{"compound": "Ni2Ag3", "space_group": "I4/mmm", "method": "PBEsol", "longitudinal acoustic velocity (polycrystalline average) [km/s]": 4.377, "polycrystalline shear wave velocity [km/s]": 1.988, "ΘD (elastic) [K]": 275.9}
{"compound": "Y4P3Bi", "space_group": "Pm-3m, No. 221", "method": "SOGGA11", "longitudinal acoustic velocity (polycrystalline average) [km/s]": 5.043, "polycrystalline shear wave velocity [km/s]": 3.002, "ΘD (elastic) [K]": 335.9}
{"compound": "zinc-blende HgTe", "method": "PBEsol", "longitudinal acoustic velocity (polycrystalline average) [km/s]": 2.787, "polycrystalline shear wave velocity [km/s]": 1.348, "ΘD (elastic) [K]": 138.5, "expt.": "longitudinal speed of sound 2.76 km/s (298 K), Debye temperature 142 K (sphalerite, 0 K)"}
{"compound": "Sc2RuPd", "space_group": "Fm-3m, No. 225", "method": "PET-MAD-S 1.6 (machine-learned potential)", "longitudinal acoustic velocity (polycrystalline average) [km/s]": 5.053, "polycrystalline shear wave velocity [km/s]": 2.625, "ΘD (elastic) [K]": 341.6}
{"compound": "Fe3Au8", "space_group": "C2/m", "method": "PBEsol", "longitudinal acoustic velocity (polycrystalline average) [km/s]": 3.614, "polycrystalline shear wave velocity [km/s]": 1.454, "ΘD (elastic) [K]": 195.7}
{"compound": "Ca8Pt", "space_group": "Fm-3m", "method": "PET-OMat-S (machine-learned potential)", "longitudinal acoustic velocity (polycrystalline average) [km/s]": 3.617, "polycrystalline shear wave velocity [km/s]": 1.973, "ΘD (elastic) [K]": 192.8}
{"compound": "Pd2Ni", "space_group": "P-3m1, No. 164", "method": "PBEsol", "longitudinal acoustic velocity (polycrystalline average) [km/s]": 5.232, "polycrystalline shear wave velocity [km/s]": 2.624, "ΘD (elastic) [K]": 369.3}
{"compound": "IrZn7", "space_group": "Fm-3m, No. 225", "method": "SevenNet-l3i5 (machine-learned potential)", "longitudinal acoustic velocity (polycrystalline average) [km/s]": 3.569, "polycrystalline shear wave velocity [km/s]": 0.982, "ΘD (elastic) [K]": 136.6}